DFT results

At the DFT-r2SCAN level, Cd2Cs2SSe2 (C2/m, #12) ((100)-plane biaxial strain: -2%) (remark: without LO-TO splitting) shows a highest optical phonon frequency at Γ of 336 cm⁻¹. At the DFT-r2SCAN level, CdZnCuTi (Pmmm, #47) (remark: doubtful) shows an avg. Fermi velocity vF of 3.485 10⁵ m/s. According to DFT-PBEsol, GaAgFr2F6 (Fm-3m, #225) has a static dielectric constant κ of 9.6. At the r²SCAN+SOC level, Al9AgMoW (P312, #149) shows a density of states within about 0.4 eV of the Fermi energy of 0.422 states/eV per atom. According to HSE06+D3(BJ), ZrS2 (R-3m) (+0.5% biaxial strain in the (0001) plane) has a computed direct gap Eg,dir of 2.144 eV, a strain energy of 0.575 meV/atom and a mean in-plane stress (negative in compression) of 0.852 GPa. According to SevenNet-0 (machine-learned potential), NiRu2W (I4/mmm, #139) has a bulk modulus B0 of 286 GPa. At the DFT-r2SCAN level, Cs2Fr3HBr4 (C2/m, #12) shows a maximum phonon frequency at Γ (simulation cell) of 438.6 cm⁻¹. At the DFT-PBEsol level, Cd3STeSe (Cm, #8) (remark: doubtful: the gap is so narrow that the bands may be inverted) shows a reciprocal of the direction-averaged inverse hole effective mass of 0.125 m₀. According to MS2, PdCo3Si4 (R3, #146) (remark: doubtful: it includes the strain energy of another functional's geometry) has a ΔEf of -0.35 eV/atom. At the DFT-r2SCAN level, CuGeNS (P6_3mc, #186) (remark: doubtful) shows an average nearest-neighbor distance ⟨dNN⟩ of 1.821 angstrom and a d_avg (Ge site to first-shell neighbours) of 1.640 angstrom. At the DFT-PBEsol level, ZnSnSbBi (R3m, #160) shows a computed bandgap of 0.00 eV. According to DFT (LDA), Al7P5As2 (R3m, #160) has a reciprocal of the direction-averaged inverse hole effective mass of 0.387 m₀.